Crystal & Case & Theory & Remark & Result \\
\hline
methylated amorphous SiO2 (a model of SiOCH), with 2.8 Si-CH3 and 1.4 OH per nm² & bis(ethylcyclopentadienyl)ruthenium adsorbed on a full inhibitor layer of hexamethyldisilazane (bound by SiMe3(NHSiMe3) + H* → SiC3H9* + SiC3H11N; 0.7 per nm²), 1.45 nm² cell & r²SCAN+rVV10 & one patch of a glass that a learned potential made; the slab may have a lower form & minimum H(molecule)–O(surface) distance 2.51 Å; height of the precursor's Ru relative to the undisturbed layer's topmost non-H atom 0.0 Å; sum of the Bader net atomic charges over the adsorbed molecule 0.01 e \\
Heusler AlVNi$_{2}$ & r2SCAN-relaxed structure & LAK + Boltzmann transport with a constant mean free path & the same calculation in r2SCAN missed its lab check; the lattice has imaginary phonons at 295 K in one or more functionals & initial slope dρ_H/dB of the ordinary Hall resistivity at 295 K (negative if electron-like) 2.56 ×10⁻¹⁰ m³/C \\
gas-phase reaction SnH3(NMe2) → SnH4 + MeN=CH2 & - & CCSD(T)//PBE0-D3(BJ) & not checked against measurements & enthalpy of activation, ΔH‡, at T = 298 K for one step 266.3 kJ/mol \\
gas-phase dissociation Cu(NH2)(acac) → Cu(NH2) + acac & acac: acetylacetonato & B2GP-PLYP-D3(BJ)//ωB97X-D3(BJ) & not checked against measurements & dissociation energy at 0 K 2.65 eV \\